- amorphous InGaZnO4 of low density (5.53 g/cm³), Zn atom (bonded to 4 O; 3.62 Å from the defect) at interstitial H (charge -1; as H on metal; nearest metals In at 1.9 Å, In at 2.0 Å, Zn at 2.2 Å, Ga at 3.2 Å and Zn at 3.3 Å): DFT (r2SCAN) (remark: such values missed their lab check; a learned potential made the glass; usually not the lowest form at this charge) ⁶⁷Zn quadrupole coupling constant (C_Q) 29.1 MHz, asymmetry parameter of the nuclear quadrupole interaction 0.62
- amorphous SiO2 with 4.1 OH per nm², reaction OH* + aniline → NHPh* + H2O (surface group's replacement), 1.45 nm² cell: rev-vdW-DF2//r²SCAN+rVV10 (remark: not checked against measurements; one patch of a glass that a learned potential made) pre-reaction adsorption energy, negative when bound -1.03 eV, reaction energy from separated reactants to separated products 0.33 eV, E_rxn at the most stable site found (separated products vs. separated reactants) 0.15 eV, reaction energy from separated reactants to adsorbed products, before desorption -0.11 eV, E_des (product) 0.44 eV
- HfO₂ (Pca2₁, No. 29), interstitial H, defect charge -1, C1 point symmetry: PBEsol at r²SCAN's lattice mean H–Hf distance over 2 neighbors of the defect H atom in a 96-site cell with one k-point 1.982 Å
- bare (0001)-oriented ruthenium surface, C atom (in C4H10AlO; bonded to H, O and 2 C) of reacted AlMe2(OiPr) (split into C4H10AlO (on Ru) and CH3 (on Ru)), adsorbed at a surface density of 0.99 × 10¹⁴ per cm²: PBEsol ΔSCF on r²SCAN+rVV10 geometries (remark: not checked against measurements; other products may be lower) core-level C 1s binding-energy shift (relative to C bonded to H, O and 2 C in gaseous AlMe2(OiPr), after adding the adsorbate-free surface's work function) -0.84 eV